DFT results

compound, space group, system, method, remark, result
Mo3Se4, #176, -, r2SCAN+rVV10, the magnetic order is undecided, total magnetic moment per atom 0.07 μB/atom
MgMn8Si10O30, P1, -, r2SCAN+U, the magnetic order is undecided, max. atomic moment 4.27 Bohr magnetons; J_s 0.21 T; energy gain of the FM state over the most stable alternative spin configuration -2 meV per magnetic atom
AsBiOSr4, #107, "gap: HSE06, wavelength: 589, thickness: 500", "r2SCAN with spin-orbit coupling, by independent particles and with the shift to HSE06's gap, where absorption reaches 1 per μm", -, E(α = 1 μm⁻¹) with SOC 1.38 eV
triclinic BiNbO4, -, magnesium interstitial defect, "the study of a defect (r2SCAN, against HSE06's band edges, with one trapped carrier's self-interaction removed)", -, "energy of formation of the defect with the Fermi energy at the gap centre, in the growth limit that favours it 1.32 eV; formation energy of the interstitial with the Fermi level at midgap, referenced to the pure element -2.49 eV"
BiSc3(BO3)4, R32, -, HSE06, -, calculated band gap 5.25 eV
V4P3, Cmcm, (001) surface, r²SCAN, -, surface formation energy 1.96 J m⁻²
Nb5Se4, I4/m, -, r2SCAN+rVV10, -, shear elastic modulus 56 GPa; elastic modulus (E) 146 GPa
GeO4Sr2, #33, -, r²SCAN, -, mean atomic volume 14.9 Å³/atom
MoTiZr(001) surface, #107, slab: large, "BEEF-vdW, on RPBE's structures", -, H adsorption energy (BEEF-vdW) -0.71 eV
CaMo4O16Sm2, #15, -, HSE06, -, heat of formation -2.50 eV per atom
Pt7Si4Y3, #12, -, r²SCAN, -, density ρ 12.17 g/cc; energy relative to competing phases 14 meV atom⁻¹; cohesive energy (E_coh) 6.23 eV per atom; D(E_F) 0.33 per eV per atom
Sc16RuAl47, I4/mmm, (101) surface, r²SCAN, -, surface formation energy 1.40 J m⁻²
HgCdSeS, R3m, -, r2SCAN+rVV10, -, mean atomic volume 27.0 Å³/atom
FeTe, Cmme, -, r2SCAN+rVV10, -, elongation of the Wulff polyhedron 1.03; Wulff shape flatness 3.42; area fraction of the dominant facet family in the Wulff shape 64 %; average surface energy of the equilibrium crystal shape 0.37 J m⁻²; formation energy at a particle size of 5 nm -0.006 eV per atom; ECS sphericity 0.71
Cu7Li(111) surface, #225, -, RPBE, relaxed again to a volume 8% larger than its try's, RPBE ΔE_ads(*H) -0.19 eV; ΔE_OH* (RPBE) -0.28 eV; RPBE adsorption energy difference ΔE_H − ΔE_OH 0.09 eV
orthorhombic Cu3Ge, -, -, r²SCAN, -, mean atomic volume 12.4 Å³/atom
Pd5TlSb3, Cmcm, -, r²SCAN, -, heat of formation -0.36 eV per atom
GaMgNd, #189, -, r²SCAN, -, heat of formation -0.56 eV per atom
SrV2O5, Pmmn, -, r2SCAN+rVV10, -, mean atomic volume 12.9 Å³/atom
Al2Se3, #9, -, r²SCAN, -, bulk modulus 33 GPa
GeTe2, I-42d, -, r2SCAN+rVV10, -, shear elastic modulus 10 GPa; elastic modulus (E) 24 GPa
CuInMgTe3(112) surface, #122, -, r2SCAN+rVV10, may be polar, surface formation energy 0.55 J m⁻²
Fe2MgO24P6SnTi2, #146, -, r2SCAN+U, -, bulk modulus 122 GPa
MnTe3V, #11, -, r2SCAN+rVV10, -, minimum anti-site pair energy 0.11 eV